1. Ti₄PdPt₃Ge₄ (P4̄3m): rev-vdW-DF2 ΔEf -0.78 eV per atom
2. FrLuTe₂ (P6₃/mmc): HSE06 ΔEf -1.49 eV per atom